Calculated properties

SrBrCl (No. 65)
functional: rev-vdW-DF2
effective mass of electrons: 0.39 m0

C₁₀H₈I₂N₂Pt (No. 15), under 0.5 GPa
functional: r2SCAN+D3(BJ)-ATM
hole effective mass mh* harmonically averaged over directions: 2.766 m0

Sc₅GaN₆ (No. 12), biaxial ε∥ = +1%, (001) plane
functional: HSE
computed min. direct gap: 2.425 eV
hole effective mass mh* harmonically averaged over directions: 0.421 m0
ΔE vs. the undeformed cell: 3.414 meV atom⁻¹
average of the two in-plane principal stresses (tension taken as positive): 4.993 GPa

Ca4Bi2O (I4/mmm)
functional: SevenNet-0 (machine-learned potential)
formation energy per atom: -1.53 eV atom⁻¹